First-principles data

| Compound | Symmetry | System | Functional | Reduction limit against K [V] | Capacity for K of the first step of reduction [mAh/g] | Oxidation limit against K [V] | Capacity for K of the first step of oxidation [mAh/g] |
|---|---|---|---|---|---|---|---|
| monoclinic KSbO2 | No. 15 | metal: K | r2SCAN meta-GGA | 1.29 | 83 | 1.84 | 69 |
| tetragonal MnK3O4 | No. 121 | metal: K | r2SCAN+U | 0.66 | 113 | 2.82 | 170 |